First-principles data

formula; space group; system; lab value; functional; result
VW4; R-3m; (01-18) surface; -; r²SCAN; workfunction 4.48 eV
tetragonal Tm₅Ca₂S₈; I4/mmm, No. 139; -; -; r²SCAN, from the optical spectrum; ħω_p (Drude) 4.28 eV
Al2Ge2O7; P2/m; -; -; r²SCAN; E_f -2.48 eV atom⁻¹
orthorhombic In₂SrS₄; Fddd, No. 70; -; -; HSE; calculated E_gap 3.23 eV
orthorhombic WTaHfGe; Cmcm, No. 63; -; -; r²SCAN, intrinsic part, bands filled at 300 K; "spin Hall conductivity (r2SCAN) -685 ħ/e S/cm; r²SCAN intrinsic SHC for a spin current polarized along its flow direction 87 ħ/e S/cm"
2H-MoSe2; P63/mmc; -; band gap 1.1 eV (2H, bulk, indirect); HSE; calculated E_gap 1.38 eV
hexagonal WHgS₂; P-6m2, No. 187; compare: mixture; -; DFT-LDA; "V_0 (LDA) 18.72 A^3/atom; E_f (LDA) -0.687 eV atom⁻¹"
cubic In₃GeO₆; Ia-3, No. 206; -; -; r²SCAN, from the optical spectrum; ħω_p (Drude) 3.12 eV
SbTe4; R-3m; (10-17) surface; -; r²SCAN+rVV10; workfunction 4.51 eV
LiCu2Mn6Te9; Cm; -; -; GGA-PBEsol; magnetic moment 0.00 μB/atom
MgRhBi; P21/c; -; -; r²SCAN+rVV10, with independent particles; "k (film, λ = 193 nm) 2.13; optical constant n of the film at a wavelength of 193 nm 1.28; thickness needed to block 193 nm light to OD 3 52 nm"
monoclinic Bi₃TlTe₂I₆; Pc, No. 7; (201) facet; -; r²SCAN+rVV10; surface energy σ 0.26 J/m2